First-principles data

With HSE06 hybrid DFT, we obtain for VInO2 (space group R-3m) a maximum site-projected spin moment of 1.670 μB.